Task: estimate the r²SCAN result for a complex of Ga on a lattice site and N on a lattice site in diamond cubic silicon (charge 0, C3v symmetry, local vibrational mode: the only one, 2-fold degenerate).
Answer: share of the mode's kinetic energy (on the defect's N) 0.78, share of the mode's kinetic energy (on a Si 1.88 Å from the defect's N, the highest in share of 3 such) 0.07, share of the mode's kinetic energy (on a Si 1.88 Å from the defect's N, the 2nd highest in share of 3 such) 0.07 and share of the mode's kinetic energy (on a Si 1.88 Å from the defect's N, the 3rd highest in share of 3 such) 0.07

In experiments on WCl2 (Cmce), the formation enthalpy is -255 kJ/mol (298 K).
Q: What does r²SCAN+rVV10//rev-vdW-DF2 give for WCl2 (tungsten(II) chloride) (#64) (remark: not checked against measurements)?
A: The formation energy is -0.9 eV per atom.

Q: What does HSE give for oxygen vacancy in amorphous indium–gallium–zinc oxide (In:Ga:Zn atomic ratio 10:1:1) (mean over 9 sites with 4 In around the O site, Fermi level at the conduction band minimum, against ½O2) (remark: a learned potential made the glass; not checked against measurements)?
A: The formation energy (charge +2) is 2.32 eV.

Q: What does transition-state theory on rev-vdW-DF2//r²SCAN+rVV10 give for NH3 adsorbed on a full inhibitor layer of aniline (bound by aniline → C6H6N* + ½ H2; 1.9 per nm²) on bare Ru(0001) (1.57 nm² cell) (remark: r2SCAN+rVV10 missed its lab check on layers' densities and losses)?
A: The Arrhenius activation energy of molecular desorption (250 °C) is 0.74 eV, the log10 of the rate constant of molecular desorption in s⁻¹ (150 °C) is 8.2, the log10 of the rate constant of molecular desorption in s⁻¹ (250 °C) is 9.9, the log10 of the rate constant of molecular desorption in s⁻¹ (350 °C) is 11.0 and the log10 of the rate constant of molecular desorption in s⁻¹ (450 °C) is 11.8.

Task: estimate the ωB97M-V/SMD//B3LYP-D4 result for the aqueous cleavage of the Si-N bond of Si(NH2)3-N(CH3)2 (a cluster model of SiCN) by HF with H3O⁺ (3 further explicit waters, etchant at 1 mol/L, its parts already together, associative path) (remark: this method missed its lab check).
Answer: electronic energy of the reactant complex relative to the separated reactants -131.7 kJ/mol, electronic energy of the first transition state relative to the separated reactants (Si-F forms) -127.5 kJ/mol, electronic energy of the intermediate relative to the separated reactants (adduct) -232.6 kJ/mol, electronic energy of the second transition state relative to the separated reactants (Si-N breaks) -163.1 kJ/mol and electronic energy of the product complex relative to the separated reactants -316.0 kJ/mol

Q: What does r²SCAN give for O at an interstitial site in a-In2O3 (at a site where it rests at charge 0 as a peroxide ion, with O bonded to In at 2.21 Å, In at 2.45 Å, In at 2.57 Å, and O bonded to In at 2.18 Å, In at 2.23 Å) (remark: a learned potential made the glass; not checked against measurements, and a related check on crystals missed; the RPA puts such levels lower in energy; one site in one model)?
A: The transition level below conduction band (0/-2) is 0.39 eV.

Task: estimate the r²SCAN+rVV10 result for substitutional zirconium at the Hf site in the 180° polarization domain wall lying on (010) in Pca2_1 Hf0.5Zr0.5O2 (with the tetragonal pattern reversed and the polar layers in register, which is locally Pbca, cations ordered in planes that alternate along c, at +1% biaxial strain across the polar axis, charge 0, defect at (0, 0, 0) of the non-polar parent's cell, one defect per 53 Å² of wall, wall moving with oxygen crossing the cation plane) (remark: not checked against measurements).
Answer: barrier for the wall to step through the defect (easier direction) 0.778 eV, barrier for the wall to step through the defect (harder direction) 0.784 eV, highest overall climb for the wall to pass the defect (easier direction) 0.785 eV, highest overall climb for the wall to pass the defect (harder direction) 0.787 eV and barrier for the same area of wall without the defect 0.780 eV

Task: estimate the r²SCAN-D4/SMD//B3LYP-D4 result for the aqueous cleavage of the Ge-H bond of GeH(GeH3)2-H (a cluster model of germanium) by HF with acetic acid (3 further explicit waters, etchant at 1 mol/L, its parts already together, direct path with no adduct) (remark: this method missed its lab check; ωB97M-V's barriers for Ge and SiGe are far above those from measured etch rates).
Answer: Gibbs energy barrier at 25 °C (largest rise from the reactants or any minimum reached first) 118.6 kJ/mol and log10 of the Eyring rate per bond in s⁻¹ (25 °C, 1 mol/L of preassociated etchant) -8.0

Task: estimate the HISS result for a near-interface O vacancy in the nitrided SiO2/4H-SiC system on the polar (0001) and (000-1) faces (2.3 Å into the amorphous SiO2 from interface 2, the C face, (000-1), of 4H-SiC against nitrided SiO2, at a site bonded to 2 Si) (remark: one site in one model; a metastable level in HSE06; not converged with the cell's size; the same calculation in HSE06 missed its lab check).
Answer: transition level above valence band of 4H-SiC (+2/+1) 1.73 eV

Task: estimate the HSE06 ΔSCF on r²SCAN geometries result for a complex of Sn incorporated on the Hf sublattice and interstitial O in baddeleyite-type hafnium oxide (charge +2, atom: Hf with 8 O at 2.04 to 2.26 Å, 2.3 Å from the defect) (remark: such values missed their lab check, which had only other elements; the frozen core may make Hf's shifts 10 to 20% too large).
Answer: core-level Hf 4f binding-energy shift (relative to the perfect crystal) 0.79 eV

Q: What does B2GP-PLYP-D3(BJ)//ωB97X-D3(BJ) give for Cl⁻ formation via the gas-phase ion-pair process BrCl + e → Cl⁻ + Br⁺ + e (remark: not checked against measurements)?
A: The thermochemical threshold energy at 0 K is 10.21 eV.

Q: What does LDA + Kubo-Greenwood on PBEsol geometries give for randomly placed Ti vacancies in TiAl (P4/mmm) (5.9 per 100 lattice sites, or 12% of the Ti sites, atoms at rest, averaged over directions) (remark: not checked against measurements; a cell changed shape, which a film might not allow)?
A: The residual resistivity is 86.9 μΩ cm and the residual resistivity per defect concentration is 15 μΩ cm per % of sites.